{"compound": "BeCdGe₂P₄", "space_group": "I-4", "system": "germanium on the beryllium site", "method": "r2SCAN with HSE06 band edges", "remark": "further charges may be stable", "number of unpaired spins in charge state +2": 0.00, "number of unpaired spins in charge state +1": 1, "number of unpaired spins in charge state 0": 0.00}
{"compound": "RuAsP", "space_group": "Pmn21", "system": "As vacancy", "method": "r2SCAN with HSE06 band edges", "number of unpaired spins in charge state +1": 0.00, "number of unpaired spins in charge state 0": 1, "number of unpaired spins in charge state -1": 0.00}